DFT results

At the HSE06 with spin–orbit coupling level, positive charge carriers (holes) in Mg2CdO3 (magnesium cadmium oxide) (Cc, #9) shows a Seebeck coefficient at 900 K and a carrier concentration of 1e+18 cm⁻³ of 846 μV/K, a Seebeck coefficient at 900 K and a carrier concentration of 1e+19 cm⁻³ of 648 μV/K, a Seebeck coefficient at 900 K and a carrier concentration of 1e+20 cm⁻³ of 450 μV/K and a Seebeck coefficient at 900 K and a carrier concentration of 1e+21 cm⁻³ of 254 μV/K. At the HSE06 with spin–orbit coupling level, positive charge carriers (holes) in AgScCr2O8 (silver scandium chromium oxide) (I-4m2, #119) shows a Seebeck coefficient at 900 K and a carrier concentration of 1e+18 cm⁻³ of 750 μV/K, a Seebeck coefficient at 900 K and a carrier concentration of 1e+19 cm⁻³ of 552 μV/K, a Seebeck coefficient at 900 K and a carrier concentration of 1e+20 cm⁻³ of 354 μV/K and a Seebeck coefficient at 900 K and a carrier concentration of 1e+21 cm⁻³ of 160 μV/K. According to r²SCAN+rVV10, rock-salt KCl (Fm-3m) has a max. phonon frequency of 218 cm^-1, a highest LO phonon frequency at Γ of 218 cm^-1, an arithmetic mean of the phonon frequencies of 123 cm^-1, a Debye temperature from the first moment of the phonon density of states of 236 K, a maximum phonon gap of 0 cm^-1 and a ZPVE of 22.9 meV/atom. In experiments on it, the zone-centre LO phonon is 205 cm⁻¹ and the Debye temperature is 240 K (from measurements near half the Debye temperature). At the DFT-r2SCAN level, RhBO3 (R-3c) (at 600 K) shows a phonon thermal conductivity in the a direction inside one 100 nm grain of 16 W/(m·K), a lattice thermal conductivity along the b axis within a single 100 nm grain of 16 W/(m·K) and a lattice thermal conductivity along the c axis within a single 100 nm grain of 15 W/(m·K). According to HSE06 with spin–orbit coupling, CB electrons in Sr3Al2N4 (strontium aluminum nitride) (Pnna, #52) has a Seebeck coefficient at 900 K and a carrier concentration of 1e+18 cm⁻³ of -506 μV/K, a Seebeck coefficient at 900 K and a carrier concentration of 1e+19 cm⁻³ of -310 μV/K and a Seebeck coefficient at 900 K and a carrier concentration of 1e+20 cm⁻³ of -136 μV/K. At the DFT-r2SCAN level, TlVO2(SO4)·3H2O (P21, #4) (remark: signs depend on the cell's orientation) shows a Pockels coefficient r63 of 1.20 pm/V and a Pockels coefficient r52 of 1.00 pm/V. According to DFT-r2SCAN, FeCoAs (iron cobalt arsenide) (P-62m, #189) (remark: may be too low, without LO-TO splitting) has a max. phonon frequency of 334 cm^-1. At the HSE06 with spin–orbit coupling level, CB electrons in Sr2CaBN3 (P4/mmm, #123) shows a peak thermoelectric power factor per relaxation time at 900 K for a thermopower magnitude of 100 μV/K or more of 13 ×10¹⁰ W/(m K² s). According to DFT-HSE06, orthorhombic lanthanum ytterbium oxide (Pnma, #62) has a high-frequency relative permittivity of 4.08, an index of refraction of 2.02, a refractive index anisotropy (Δn) of 0.052, a reflectance in the transparent region below the gap of 0.114 and an electronic dipole polarizability of 8.93 Å³ per formula unit. According to DFT-r2SCAN, DyNiB4 (dysprosium nickel boride) (I4/mmm, #139) has a mean on-site interatomic force constant (IFC) for Dy of 141 N/m, a mean on-site interatomic force constant (IFC) for Ni of 232 N/m and a mean on-site interatomic force constant (IFC) for B of 287 N/m. At the r²SCAN+rVV10 and r²SCAN level, LaYTe3 (lanthanum yttrium telluride) (Cmcm, #63) shows a strongest IR peak position of 131 cm^-1, an IR intensity of the most intense mode of 503 km/mol, a sum of IR intensities of 1457 km/mol and a highest longitudinal-optic (LO) polar mode frequency of 210 cm^-1. At the DFT-r2SCAN level, K3Eu(PO4)2 (P21/m) shows a max. phonon frequency of 1120 cm^-1, a highest LO phonon frequency at Γ of 1120 cm^-1, an arithmetic mean of the phonon frequencies of 398 cm^-1, a Debye temperature from the first moment of the phonon density of states of 764 K, a maximum phonon gap of 327 cm^-1 and a ZPVE of 74.0 meV/atom. At the DFT-r2SCAN level, caesium iodate (CsIO3) (R3m, #160) (remark: signs depend on the cell's orientation) shows a piezo coefficient d15 of -39.2 pC/N, a piezo coefficient d22 of 10.0 pC/N, a piezo coefficient d31 of -2.8 pC/N and a piezo coefficient d33 of -14.2 pC/N. At the DFT-r2SCAN level, RbCrSe2 (rubidium chromium selenide) (R3m, #160) (at a temperature of 300 K) shows a median group speed of heat-carrying modes in the direction of best heat conduction of 1.6 km s⁻¹ and a τ_median of heat carriers along the axis of largest κ of 7.7 ps. At the DFT-HSE06 level, orthorhombic samarium monoaluminate shows a high-frequency relative permittivity of 3.94, an index of refraction of 1.98, a refractive index anisotropy (Δn) of 0.034, a reflectance in the transparent region below the gap of 0.109 and an electronic dipole polarizability of 6.17 Å³ per formula unit. At the HSE06 with spin–orbit coupling level, electrons in RuAsP (Pmn21) shows a max. power factor/τ (T = 300 K) of 7.6 ×10¹⁰ W/(m K² s), a max. power factor/τ (T = 600 K) of 21 ×10¹⁰ W/(m K² s) and a max. power factor/τ (T = 900 K) of 44 ×10¹⁰ W/(m K² s). According to DFT-r2SCAN, Ga2GeO4 (Ama2) has a phonon free energy Fph(50 K) of 66 meV/atom, a phonon free energy Fph(100 K) of 64 meV/atom, a phonon free energy Fph(200 K) of 53 meV/atom, a phonon free energy Fph(298 K) of 35 meV/atom, a phonon free energy Fph(600 K) of -58 meV/atom and a phonon free energy Fph(1000 K) of -235 meV/atom. At the r²SCAN with spin–orbit coupling level, SiTe (Cmc21) (remark: The undoped crystal's own electrons and holes change the coefficient by 10 μV/K or more up to 10¹⁸ per cm³ at 600 K and up to 10¹⁹ at 900 K, and the second set's often at heavier doping and lower temperature too. Those values, of which some even have their sign reversed, hang on the gap, and on giving electrons and holes the same relaxation time. r2SCAN usually makes a gap too narrow. HSE06 gives these bands a gap of 0.91 eV) shows a Seebeck coefficient S (undoped, DOS scattering, 300 K) of -840 μV/K, a Seebeck coefficient S (undoped, DOS scattering, 600 K) of -502 μV/K and a Seebeck coefficient S (undoped, DOS scattering, 900 K) of -352 μV/K. At the DFT-HSE06 level, monostrontium ruthenate (SrRuO3) (P21/m, #11) shows a high-frequency relative permittivity of 5.01, an index of refraction of 2.24, a refractive index anisotropy (Δn) of 0.437, a reflectance in the transparent region below the gap of 0.146 and an electronic dipole polarizability of 8.93 Å³ per formula unit. According to DFT-r2SCAN, SrLaAl3O7 (Cmm2) has a mean phonon frequency ⟨ω⟩ for Sr atoms of 135 cm^-1, a mean phonon frequency ⟨ω⟩ for La atoms of 131 cm^-1, a mean phonon frequency ⟨ω⟩ for Al atoms of 488 cm^-1 and a mean phonon frequency ⟨ω⟩ for O atoms of 456 cm^-1. According to DFT-r2SCAN, Y4GeO8 (Pnma, #62) (at a temperature of 600 K) has a phonon frequency at 50% of cumulative κ_lat (grain size 100 nm) of 88 cm^-1 and a phonon frequency at 90% of cumulative κ_lat (grain size 100 nm) of 294 cm^-1. At the DFT-r2SCAN level, C15 TaV2 (Fd-3m, #227) shows a maximum phonon energy of 45 meV. At the DFT-r2SCAN level, RbCO2N5 (Cc, #9) (remark: signs depend on the cell's orientation) shows a SHG coefficient d11 of 1.93 pm/V, a SHG coefficient d32 of -1.71 pm/V, a SHG coefficient d12 of -1.25 pm/V, a SHG coefficient d13 of -1.22 pm/V, a SHG coefficient d33 of -0.73 pm/V and a SHG coefficient d31 of 0.37 pm/V. At the DFT-r2SCAN level, NH4ZnBP2O8 (P-1, #2) shows a mean on-site interatomic force constant (IFC) for N of 1038 N/m, a mean on-site interatomic force constant (IFC) for H of 262 N/m, a mean on-site interatomic force constant (IFC) for Zn of 200 N/m, a mean on-site interatomic force constant (IFC) for B of 489 N/m, a mean on-site interatomic force constant (IFC) for P of 1043 N/m and a mean on-site interatomic force constant (IFC) for O of 394 N/m.